[PBEsol on HSE06 geometries] rutile GeO2 [P42/mnm], Al on Ge's site next to Al on Ge's site, charge 0, spin 1, about Cs symmetry, nucleus: O with 3 Ge at 1.89 to 1.90 Å, 4.84 Å from the atom with the most spin, mean of 2 alike (remark: not a gapped ground state in this method): isotropic ¹⁷O hyperfine coupling a = -0.71 MHz, axial ¹⁷O hyperfine coupling b (A∥ = a + 2b) = -2.71 MHz, quadrupole coupling eQVzz/h of ¹⁷O = 7.14 MHz, net spin on the atom (in its Voronoi cell) = 0.035 electrons
[hybrid DFT (HSE06)] amorphous In3GaZn2O8 capped with amorphous Al2O3, O atom (bonded to 1 Ga at 1.91 Å, 1 Zn at 1.94 Å and 1 In at 2.24 Å; 3.0 Å from the defect's centre; 2.6 Å into the amorphous In3GaZn2O8 from the interface) at an O vacancy with added N (charge +1; 0.1 Å into the amorphous In3GaZn2O8 from the interface) in a stack (remark: one small model of the interface): intrinsic-atomic-orbital (IAO) charge of O (ground state) = -0.97 e
[optB88-vdW on rev-vdW-DF2 geometries] clean rhenium (0001) surface, ordered monolayer of the amine C12H27N (R-NH2 → RNH2*, R = dodecyl), 4.36 molecules per nm², 2 per cell (remark: this kind of calculation missed its lab check; such changes were mostly too negative; noisy by about 0.05 eV): change in work function on coating = -2.84 eV
[HSE06 on r2SCAN geometries] Mo atom dissolved interstitially in amorphous CaMgSi2O6, charge 0, mean over cells (remark: not checked against measurements; a learned potential made the glass): barrier to migrate 10 Å from its lowest site = 3.82 eV
[r2SCAN ΔSCF on r2SCAN+rVV10 geometries] hydroxylated anatase TiO2(001) surface (4.7 terminal OH/nm²), surface Ti atom (bonded to 6 O; 1.5 Å below the adsorbate-free surface's top heavy atom) beside intact adsorbed SiCl4, coverage 0.78 per nm² (remark: its lab check passed, but had no case like this; the real surface's full reconstruction is left out; less sure for a transition metal in a compound): initial-state part of the Ti 2p3/2 shift (relative to the substrate's own line) = -0.40 eV
[r2SCAN+rVV10] (2×1)-reconstructed Ge(100) surface with each dimer atom capped by a single Br, etch step Br2(g) → Br (on a further Ge) + Br (on the site's neighbour Ge and the site's own Ge), with the surface's Ge-Ge (the named bond) parted (the first reaction of Br2 near the Ge-Ge back bond of (*Ge)2(*GeBr)GeBr), 1.28 nm² cell (remark: so low a frequency is only rough): lower bound on the transition state's imaginary frequency = 70 cm-1
[rev-vdW-DF2] Ir(MeCp)(cod) adsorbed on Ir(111) precovered with 5.0 O per nm², 1.61 nm² cell, cod: 1,5-cyclooctadiene: net Bader charge on the adsorbate = 0.50 e, work function change on adsorption = -1.67 eV, highest harmonic wavenumber of the adsorbate = 3135 cm-1
[DFT (r2SCAN)] amorphous oxide of In and Zn in the atomic ratio 1:3, O atom (bonded to 2 In and 2 Zn; 3.39 Å from the defect) at an O vacancy with one H 3.7 Å away (charge -1; as H on metal; the missing O was bonded to 4 Zn; the metals nearest to the vacant site are Zn at 1.3 Å, Zn at 1.7 Å, Zn at 1.7 Å, Zn at 2.8 Å and In at 3.3 Å) (remark: such values missed their lab check; a learned potential made the glass; it may ionize in a larger cell; metals trap two of the electrons, and in HSE06 such forms are almost never as stable as charge +1; includes a lasting rearrangement of the glass): quadrupole coupling C_Q of ¹⁷O = -1.38 MHz, field-gradient asymmetry η = 0.59
[HSE06 ΔSCF on r2SCAN geometries] amorphous InGaZnO_x (In/Ga/Zn molar ratio 3/1/1), O atom (neighbours In at 2.04 Å (which has 4 O), In at 2.12 Å (5 O), In at 2.15 Å (5 O); 2.58 Å from the defect) at an O vacancy (charge +2; the missing O was bonded to 3 In; nearest metals In at 2.4 Å, In at 2.5 Å, In at 3.0 Å, Zn at 3.1 Å and In at 3.2 Å) (remark: not checked against measurements; a learned potential made the glass; without the cell's charged background, about 0.2 eV higher per unit of positive charge): core-level O 1s binding-energy shift (relative to its element's mean in the defect-free film) = 0.29 eV
[r2SCAN+rVV10] α-cristobalite SiO2(101) surface with 4.9 single silanol groups/nm², reaction Zr-O-H* + InMe3 → Zr-O-InMe2* + CH4 (next cycle's ligand exchange; following O-H* + ZrCl4 → O-ZrCl3* + HCl and then O-ZrCl3* + H2O → O-ZrCl2(OH)* + HCl and then O-ZrCl2(OH)* + H2O → O-ZrCl(OH)2* + HCl and then O-ZrCl(OH)2* + H2O → O-Zr(OH)3* + HCl; the grafted Zr is bonded to one O and one OH of the surface), 1.63 nm² cell (remark: other bonds change too): zero-point correction to the reaction energy (from the separated reactants to the separated products) = 0.06 eV
[DFT (r2SCAN)] amorphous oxide of In and Ga in the atomic ratio 3:1, O atom (bonded to 2 In and 1 Ga; 3.68 Å from the defect) at interstitial H (charge +1; as a hydroxyl; nearest metals In at 2.4 Å, In at 2.4 Å, In at 2.8 Å, In at 2.9 Å and In at 2.9 Å) (remark: such values missed their lab check; a learned potential made the glass): quadrupole coupling C_Q of ¹⁷O = 5.47 MHz, field-gradient asymmetry η = 0.61
[r2SCAN molecular dynamics] reconstructed amorphous Si3N4 with NH2 and NH, plus 3.4 HCl per nm², recoil ejection of NH3 from the surface, kick along the outward normal to the group NH3 as a whole, which has 1 N-Si bond to the surface and whose N lies 2.00 Å below the highest atom, 1.16 nm² cell at 0 K, one trajectory after a recoil of 4.206 eV (remark: may be off, as the trajectory didn't conserve energy well; a learned potential made the glass): rise of the NH3 (at 8.12 fs) = 0.53 Å, rise of the NH3 (at 18.6 fs) = 1.05 Å, rise of the NH3 (at 32.1 fs) = 1.54 Å, rise of the NH3 (at 50.1 fs) = 2.01 Å, rise of the NH3 (at 74.02 fs) = 2.53 Å, rise of the NH3 (at 98.02 fs) = 3.01 Å
[RPBE//rev-vdW-DF2] SiI2N(CH3)2 adsorbed on Si-terminated Mo5Si3(110) (remark: the same calculation in rev-vdW-DF2 missed its lab check; some starts fell apart, so it may be short-lived): formation energy (against CH4(g), NH3(g), SiH4(g), HI(g) and H2(g)) = 0.73 eV
[HSE06 on r2SCAN geometries] amorphous InGaZnO4 quenched at 3 K/ps, Ga atom (bonded to 4 O; 3.13 Å from the defect) at an O vacancy with one H 3.6 Å away (charge -1; as H on metal; the missing O was bonded to 2 In and 1 Zn; the metals nearest to the vacant site are Zn at 1.4 Å, Ga at 1.5 Å, In at 2.4 Å, Zn at 2.9 Å and Zn at 3.5 Å) (remark: such values missed their lab check; a learned potential made the glass; metals trap two of the electrons, and in HSE06 such forms are almost never as stable as charge +1): quadrupole coupling C_Q of ⁷¹Ga = -13.3 MHz
[RPBE//r2SCAN+rVV10] pristine AlN(11-20), neutral Sc atom on Al's site, 1.07 nm² cell (remark: r2SCAN+rVV10 missed its lab check): segregation energy from the fifth atomic layer to the top atomic layer (negative if favourable) = -1.25 eV, segregation energy from the fifth atomic layer to the second atomic layer (negative if favourable) = -0.13 eV, segregation energy from the fifth atomic layer to the third atomic layer (negative if favourable) = -0.08 eV, segregation energy from the fifth atomic layer to the fourth atomic layer (negative if favourable) = 0.02 eV
[DFT (r2SCAN)] monoclinic ZrO2 [P21/c], Sc on Zr's site next to interstitial H, charge 0, atom: O with 3 Zr at 2.15 to 2.24 Å and 1 Sc at 2.16 Å, 2.2 Å from the defect: Bader charge of O (ground state) = -1.35 e, change in the Bader charge of O (from the perfect crystal) = 0.01 e
[ωB97M-V//r2SCAN+rVV10] ScF3(100) at its fivefold site, reaction Sc(tfac)2* + F* → Sc vacancy + ScF(tfac)2(g) (tfac = trifluoroacetylacetonate) at a top Sc atom (originally bonded to 5 F), 1.62 nm² cell (remark: not checked against measurements; a state may be metastable; includes a rearrangement of the surface; the vacancy's form may be peculiar to r2SCAN+rVV10): desorption energy of the etch product = 4.92 eV
[LAK on r2SCAN geometries] amorphous oxide of In and Ga in the atomic ratio 1:2, In atom (bonded to 6 O; to 5 O without the defect; 2.84 Å from the defect) at interstitial H (charge -1; as a hydroxyl; nearest metals Ga at 2.3 Å, In at 2.5 Å, In at 2.5 Å, In at 2.8 Å and Ga at 3.1 Å) (remark: such values missed their lab check, which had only other elements; a learned potential made the glass; metals trap two of the electrons, and in HSE06 such forms are almost never as stable as charge +1; includes a lasting rearrangement of the glass): quadrupole coupling C_Q of ¹¹⁵In = 68 MHz
[LC-ωPBE-D3(BJ)/SMD//B3LYP-D4] aqueous-phase scission of the tin–oxygen bond in Sn(OH)-OSnOH (a molecular model for SnO) by the OH⁻ ion, 3 further explicit waters, etchant at 1 mol/L, hydrolysis (remark: this method missed its lab check; includes the metal's uptake of water; the metal may hold too few waters; forms with a further bridge, which can be much lower, were left out): Gibbs energy of the reactant complex relative to the separated reactants (25 °C) = -97.7 kJ/mol, Gibbs energy of the product complex relative to the separated reactants (25 °C) = -79.0 kJ/mol
[DFT (r2SCAN)] ordered Hf0.5Zr0.5O2 [Pc, #7], Ge atom occupying a Hf lattice site (Ge_Hf), net spin 1 μB at charge +1 and 0 μB at charge 0: mass-weighted displacement ΔQ between the charge states (+1/0) = 2.86 amu^½ Å, largest displacement of an atom between the charge states (+1/0) = 0.19 Å
[DFT (r2SCAN)] amorphous oxide of Ga and Zn in the atomic ratio 2:1, O atom (bonded to 2 Ga and 1 Zn at 1.82 to 1.96 Å), defect-free, quenched sample 6 (remark: such values missed their lab check; a learned potential made the glass): quadrupole coupling C_Q of ¹⁷O = 5.89 MHz, field-gradient asymmetry η = 0.54
[LAK ΔSCF on r2SCAN geometries] amorphous oxide of In and Zn in the atomic ratio 1:1, In atom (with a share of the trapped electrons; neighbours O at 2.13, 2.18, 2.18 and 2.31 Å; nearest metal In at 2.78 Å; 2.52 Å from the defect) at interstitial H (charge -1; as a hydroxyl; nearest metals In at 2.5 Å, In at 2.5 Å, In at 2.7 Å, Zn at 2.8 Å and In at 2.9 Å) (remark: not checked against measurements; a learned potential made the glass; it may ionize in a larger cell; metals trap two of the electrons, and in HSE06 such forms are almost never as stable as charge +1; without the cell's charged background, about 0.2 eV higher per unit of positive charge): core-level In 3d binding-energy shift (relative to its element's mean in the defect-free film) = -0.44 eV
[DFT (r2SCAN)] amorphous oxide of In and Zn in the atomic ratio 1:2, Zn atom (bonded to 4 O; to 5 O without the defect; 2.35 Å from the defect) at interstitial H (charge +1; as a hydroxyl; nearest metals Zn at 2.3 Å, In at 2.5 Å, In at 2.6 Å, In at 2.8 Å and In at 2.9 Å) (remark: such values missed their lab check; a learned potential made the glass): quadrupole coupling C_Q of ⁶⁷Zn = 18.8 MHz, field-gradient asymmetry η = 0.09
[PBEsol ΔSCF on r2SCAN+rVV10 geometries] bare GaN(10-10), C atom (in C8H13Pt; bonded to 3 H and C) of reacted Pt(MeCp)Me3 (split into C8H13Pt (on Ga and N) and CH3 (on Ga)), coverage 1.01 per nm² (remark: not checked against measurements; other products may be lower): core-level C 1s binding-energy shift (relative to C bonded to 3 H and C in gaseous Pt(MeCp)Me3) = -0.64 eV
[hybrid DFT (HSE06)] an As vacancy with added O near the interface of Al2O3 on cation-terminated In0.5Ga0.5As(001), 2.0 Å into the In0.5Ga0.5As from interface 1, the upper cation-terminated (001) face of In0.5Ga0.5As against Al2O3 (remark: one site in one model): net spin moment (charge state 0) = 1 μB, length of the O atom's shortest bond, to Ga (charge state 0) = 1.883 Å, intrinsic atomic orbital (IAO) charge of the O atom (charge state 0) = -0.78 e, largest Hirshfeld spin of one atom, on In (charge state 0) = 0.32 μB
[HISS] single oxygen vacancy near the interface between (100)-oriented orthorhombic Hf0.5Zr0.5O2 and the amorphous Al2O3 beneath it, 5.9 Å into the orthorhombic Hf0.5Zr0.5O2 from interface 1, at a site bonded to 1 Hf + 2 Zr (remark: one site in one model; the same calculation in HSE06 missed its lab check): transition level above valence band of orthorhombic Hf0.5Zr0.5O2 (0/-2) = 5.81 eV
[DFT (r2SCAN)] cubic SrTiO3 (Pm-3m) containing 1.0×10²¹ cm⁻³ substitutional Y on Sr sites (6.25% site fraction), periodic array of neutral dopants, at the undoped r2SCAN lattice, no spin-orbit coupling (remark: the same calculation in HSE06 missed its lab check; forms that distort the whole host were lower): computed change in the band gap on doping (between the host-like band edges) = 0.103 eV
[DFT (r2SCAN)] nickel trialuminide (NiAl3) [Pnma, #62], cementite-type structure, axes c < a < b, in shear on (110) along [001], other stresses relaxed: true shear stress (at 13.1% shear strain) = 8.27 GPa
[HISS] ZB gallium arsenide, Sb atom occupying a Ga lattice site (Sb_Ga), net spin 1 μB at charge +1 and 0 μB at charge 0 (remark: such values missed their lab check): emission width at 0 K (electron capture at charge +1) = 0.09 eV, emission width at 0 K (hole capture at charge 0) = 0.12 eV
[DFT (PBEsol)] rutile TiO2 with 2 Al_Ti and 1 V_O per 8-f.u. cell, lowest arrangement found, (101) film strained 50% of the way to the lattice of IrO2, space group P1, the ideal rutile cell's axes (remark: not checked against measurements; the film keeps a shear from its dopants' order): lattice constant a = 4.573 Å, lattice constant b = 4.511 Å, lattice constant c = 2.951 Å
[DFT (r2SCAN)] vanadium disilicide (VSi2) [P6222, #180], C40 structure, in shear on (11-21) along [-12-1-3], other stresses relaxed: strain energy (at 21% shear strain) = 232.5 meV/atom, strain energy (at 22.8% shear strain) = 264.3 meV/atom, strain energy (at 24.5% shear strain) = 295.0 meV/atom
[r2SCAN molecular dynamics] initially bare TiN(100), after adding 8.4 O per nm², one impact of a neutral 25 eV Ar atom, incident along the normal, aimed at a point 0.1 Å from the highest Ti atom, on a line that passes 0.10 Å from Ti at the top and 1.90 Å from O 0.2 Å above the top, slab at 0 K, depths below the host's highest atom, negative above it (remark: one trajectory, not a mean): gain in potential energy (at 44.8 fs) = 8.87 eV, gain in potential energy (at 63.7 fs) = 10.50 eV, gain in potential energy (at 82 fs) = 14.58 eV, gain in potential energy (at 122.3 fs) = 13.21 eV, gain in potential energy (at 246.1 fs) = 9.61 eV